Computed values

monoclinic MoO2(100) on monoclinic ZrSe3(001), lattice match 2
functional: r2SCAN+rVV10 with HSE06 band edges
remark: this method failed a lab check: a barrier's change between two metals on one substrate
Schottky barrier Φn: 0.226 eV
Schottky barrier Φp: 0.721 eV

orthorhombic LaRh(010) on cubic RbCaF3(100)
functional: r2SCAN+rVV10 with HSE06 band edges
remark: this method failed a lab check: a barrier's change between two metals on one substrate
Schottky barrier Φn: 1.37 eV
Schottky barrier Φp: 7.34 eV